First-principles data

According to HSE03, GeSn3O4 [Cm] has a calculated minimum direct band gap of 2.424 eV.